When a neutral vacancy on the Ni sublattice (V_Ni) (site 1 of 4) in Hf₂Ni₉Sn [P4/mmm] (48-site supercell, all Δμ = 0 relative to the elemental phases) is calculated with r2SCAN meta-GGA, the formation energy is 0.99 eV.

When ScAuZn [P6̄2m] is calculated with AM05 (remark: doubtful: it includes the strain energy of another functional's geometry), the E_form is -0.62 eV atom⁻¹.

We ran r2SCAN meta-GGA on Ba₄SnS₅ [I4/m] and found that its harmonic average of the effective mass of holes over crystal directions is 0.576 m_e and its median ħω of optical transitions is 4.877 eV.

We ran DFT (PBEsol) on the (110) surface of CoNiZnGe [F4̄3m] (8.1 Å slab) and found that its density of states N(E) averaged over approximately EF ± 0.2 eV is 0.546 states/eV per atom and its largest local magnetic moment (spin contribution) is 0.000 Bohr magnetons.

When the (100) surface of ScSeS [P-1] (7.4 Å film) is calculated with AM05 (remark: doubtful: it includes the strain energy of another functional's geometry), the surface energy γ is 0.68 J/m^2.

We ran DFT (PBEsol) on the (112̄0) surface of Ru₅RhPt₂ [P3m1] (5.4 Å slab) and found that its density of states N(E) averaged over approximately EF ± 0.2 eV is 1.480 states/eV per atom.

When Au substituting for Ag in Ag2ZnIn [I4/mmm] (1 in 16) is calculated with HSE06 hybrid DFT, the substitution energy E_sub is -0.29 eV.

When BiCoO3 [Pnma] is calculated with DFT (PBEsol), the density of states N(E) averaged over approximately EF ± 0.4 eV is 0.527 states/eV per atom.

When a P-for-N substitution (P_N) in Ca₂PtAuN [P4/mmm] (1 out of 8) is calculated with HSE06 hybrid DFT, the substitution energy E_sub is 0.17 eV.

We ran PET-MAD-S 1.6+D3(BJ) (machine-learned potential) on In₈Al₂As₈BiSb [Pm] and found that its E_form is -0.32 eV atom⁻¹.

When Li₄Si₂Se₃S₃ [P1] is calculated with r2SCAN meta-GGA, the polycrystalline shear wave velocity is 2.415 km/s and the Debye temperature from elastic constants is 289.8 K.

When Se substituting for Br (2-fold site) in InCdBr3 [Pnma] (1 in 24) is calculated with r2SCAN meta-GGA, the substitution energy E_sub is 1.45 eV.

When MoNi₅ [P6̄2m] is calculated with DFT-LDA, the theoretical bandgap is 0.00 eV.

When La6PSb5 [C2/m] is calculated with PET-OMat-S (machine-learned potential), the mean atomic volume is 33.8 A^3/atom.

When the (101) surface of YCu₄Zn₂ [I4/mmm] (7.8 Å slab) is calculated with HSE06 hybrid DFT (remark: doubtful: it includes the strain energy of another functional's geometry), the surface energy γ is 1.43 J/m^2.

When a Zr-for-Nb substitution (Zr_Nb) in TaNb₂W₄Mo [Pmmm] (1 out of 8) is calculated with r2SCAN meta-GGA, the cell length a is 4.532 Å, the unit cell dimension b is 4.556 Å, the cell parameter along the c axis is 6.431 Å, the mean dopant–neighbour distance over the 8 closest atoms is 2.813 Å and the volume change per atom is 0.507 %.

We ran mBEEF on Heusler YPd₂Sn and found that its density of states N(E) averaged over approximately EF ± 0.2 eV is 0.467 states/eV per atom and its Fermi velocity averaged over the Fermi surface is 5.571 10⁵ m/s.

When YCuSi [P6̄m2] is calculated with DFT (PBEsol) (remark: doubtful: it relaxed to a cell whose proportions differ from the given one's by over 8%), the E_form is -0.70 eV atom⁻¹.

When the (100) surface of Au2CuSn3 [C2/m] (13.0 Å film) is calculated with r²SCAN+SOC, the vacuum work function is 4.62 eV.

When a Sb-for-Ta substitution (Sb_Ta) in A15 Ta₃Sn (1 out of 24) is calculated with HSE06 hybrid DFT, the substitution energy E_sub is 0.72 eV.

When the (101̄0) surface of Ti₂CSb [P6₃/mmc] (13.9 Å slab) is calculated with DFT-LDA, the density of states N(E) averaged over approximately EF ± 0.2 eV is 0.820 states/eV per atom.

When a neutral vacancy on the Te sublattice (V_Te) (site 3 of 4) in Zr₃TiTe₈ [C2/m] (24-site supercell, all Δμ = 0 relative to the elemental phases) is calculated with PET-MAD-S 1.6 (machine-learned potential) (remark: doubtful: it includes the strain energy of another functional's geometry), the formation energy is 2.60 eV.

We ran HSE03+SOC on the (001) surface of Sc₂GeTe₄ [P1̄] (12.8 Å slab) and found that its theoretical minimum direct band gap is 1.033 eV.

We ran r²SCAN+rVV10 on a neutral N vacancy in K2NiPbN6O12 [Fm-3] (44-atom cell) and found that its total spin magnetic moment of the cell is 5 Bohr magnetons and its largest local magnetic moment (spin contribution) is 1.519 Bohr magnetons.